1. PbSiO3 (space group Pm-3m), (111) in-plane biaxial strain of +1.6%: PBE+D3(BJ) average high-frequency dielectric constant 5.922, n_avg (long-wavelength limit, mean over directions) 2.433, birefringence n∥ − n⊥ relative to the optic axis 0.002 [experiment: unstrained PbSiO3 (alamosite, P2/c): size of the birefringence 0.021 (single crystal, at 589 nm); unstrained PbSiO3 (monoclinic): refractive index 1.961 (at 589 nm, anisotropic crystal)]
2. YScInN3 (space group I4mm): GGA-PBE (remark: doubtful) average high-frequency dielectric constant 10.55
3. CaSrAsI (space group Pmm2), with the lattice vectors of SrCaPI: GGA-PBEsol (remark: doubtful) average high-frequency dielectric constant 5.138, n_avg (long-wavelength limit, mean over directions) 2.267
4. GaYN2 (space group P3m1): DFT-LDA (remark: doubtful) average high-frequency dielectric constant 7.245, n_avg (long-wavelength limit, mean over directions) 2.692